## amorphous HfO2 with 6.7 F per nm², Cl atom (bonded to 2 Hf of the surface) of reacted Si2Cl6 (split into Cl5FSi2 (with F from the slab, on Hf) and Cl (on Hf)), coverage 0.84 per nm²
PBEsol ΔSCF on r2SCAN+rVV10 geometries results
remark: its lab check passed, but had no case like this; one small patch, and a learned potential made the glass; the surface is metastable, as it has a lower form; other products may be lower
binding energy Eb of the chlorine 2p3/2 level with respect to the vacuum level of the surface without adsorbates (calibrated to one measured line): 204.56 eV

## N* on Si-terminated CoSi2(111) pre-covered with 9.9 N nm⁻², periodic surface cell of 1.12 square nanometres
r2SCAN+rVV10//rev-vdW-DF2 results
remark: the same calculation in rev-vdW-DF2 missed its lab check on clean surfaces; the surface itself rearranges; the layer rearranges into a higher form than its reference, and a lower one may exist; may include a further rebuilding of the surface
E_f (vs. NH3(g), H2(g)): -0.07 eV
ΔE_ads relative to the clean surface (positive = weaker adsorption): -1.33 eV

## hydrogenated amorphous silicon, with 10% H (modelled as H12Si108), reaction Si-H + NH3 → Si-NH2 + H2 of one molecule with one Si-H bond, at one 1.51 Å bond picked for a low product, with the attacked Si bonded to 1 H and 3 Si, and the leaving H to 1 Si
PBE0-D3(BJ) on r2SCAN+rVV10 geometries results
remark: not checked against measurements; a learned potential made the glass; some cells of the glass have a lower form
energy of the pre-reaction complex relative to the gas-phase molecule and the bare glass: -0.07 eV

## adsorbed MoBr3 on Si-terminated Mo5Si3(110)
r2SCAN+rVV10//rev-vdW-DF2 results
remark: the same calculation in rev-vdW-DF2 missed its lab check
ΔE_ads (negative for stable adsorption): -5.14 eV
formation energy w.r.t. Mo(s) + HBr(g) + H2(g): -4.70 eV

## NH2- and H-covered AlN(10-10), each outermost Al bearing one NH2 and each outermost N one H, reaction N-H* + AlHMe2 → N-AlMe2* + H2 (first ligand exchange), 0.93 nm² simulation cell
r2SCAN+rVV10 results
ZPE(TS) − ZPE(adsorbed state): -0.12 eV
difference in zero-point energy between the transition state and the separated reactants: 0.00 eV
zero-point vibrational energy (ZPVE) correction to the adsorption energy of the reactant before it reacts: 0.12 eV
zero-point energy correction to the reaction energy from the separated reactants to the separated products: -0.11 eV

## alpha-quartz SiO2 (space group P3_221, #154), pair made of C substituting for Si and a vacancy on the O sublattice, total spin moment of 0 μB in the -2 charge state and 1 μB in the -3 charge state, with a metastable structure in the -2 charge state
HISS results
remark: it has rearranged away from the named sites; an unsure charge correction; from an extrapolated curve; such values missed their lab check
lattice relaxation energy in charge state -3, starting from the relaxed structure of charge state -2: 4.56 eV

## Si0.5Ge0.5(100) with Si–OH and Ge–H on every dimer, alternating sides along the dimer row, Cl atom (bonded to H and 3 F) of intact adsorbed ClF3, surface concentration Γ = 0.82 nm⁻²
r2SCAN on r2SCAN+rVV10 geometries results
remark: one random arrangement of the alloy; at best metastable, as a reacted form is lower; less sure, as electrons probably drifted into a level that the hole pulls down
Bader charge of Cl with the core hole (hole charge included): 0.90 e
increase in the adsorbate's Bader electron population with the core hole (an overestimate of the charge transfer): 0.62

## Co(acac)2 adsorbed on Co/Si-terminated CoSi(100) precovered with 14.1 Si per nm², 1.56 nm² cell, acac: acetylacetonate
rev-vdW-DF2 results
remark: the surface itself rearranges; an adsorbed state may be short-lived
sum of net atomic Bader charges over the adsorbate: -1.77 e
ΔΦ (after minus before adsorption): -0.88 eV
maximum harmonic vibrational wavenumber of the adsorbate: 3108 cm-1

## reaction Ir(cod)(Cp)* → Ir(cod)* + (Cp)* on Ir(111) precovered with 7.4 O per nm², 1.61 nm² cell, cod: 1,5-cyclooctadiene
harmonic transition-state theory on optB88-vdW//rev-vdW-DF2 results
remark: the same calculation in rev-vdW-DF2 missed its lab check on clean surfaces' barriers; DFT didn't follow the whole path; may be too fast, as any rise to the separated fragments isn't counted
log10 k_fwd (s⁻¹) at 200 °C: -3.3
log10 k_fwd (s⁻¹) at 300 °C: -0.3
log10 k_fwd (s⁻¹) at 400 °C: 1.8

## gas-phase ligand-exchange reaction Al(CH3)2Cl + BCl3 → Al(CH3)Cl2 + BCl2CH3
transition-state theory with Eckart tunneling on PW6B95-D3(BJ)//ωB97X-D3(BJ) results
remark: not checked against measurements
log₁₀ of the second-order rate constant (cm³ molecule⁻¹ s⁻¹) in the infinite-pressure limit at 100 °C: -16.8
log₁₀ of the second-order rate constant (cm³ molecule⁻¹ s⁻¹) in the infinite-pressure limit at 200 °C: -16.4
log₁₀ of the second-order rate constant (cm³ molecule⁻¹ s⁻¹) in the infinite-pressure limit at 300 °C: -16.1
log₁₀ of the second-order rate constant (cm³ molecule⁻¹ s⁻¹) in the infinite-pressure limit at 400 °C: -15.9

## BP/WSSe bilayer with BP on top and WSSe ordered Se-W-S from the bottom, in AbA Ca stacking, stacking written from the bottom layer up, anion sites capitalized, lattice mismatch fully accommodated by strain
optB86b-vdW results
remark: not checked against measurements
change in electrostatic potential from the bottom vacuum to the top vacuum: -568.8 mV
layer-breathing mode (LBM) frequency for rigid layers: 50.7 cm-1

## bare Cu(100), Cl atom (bonded to 4 Cu of the surface) of reacted HCl (split into Cl (on Cu) and H (on Cu)), coverage 0.99 per nm²
RPBE ΔSCF on r2SCAN+rVV10 geometries results
remark: not checked against measurements; other products may be lower
Cl 2p3/2 BE shift (after adding the work function of the surface without adsorbates, reference: Cl attached to H in HCl vapor): -4.28 eV